{"formula": "Ba₃NiRu₂Ir₃As₆", "sg": "F222, #22", "xc": "PBEsol", "V/N [Å³/atom]": 21}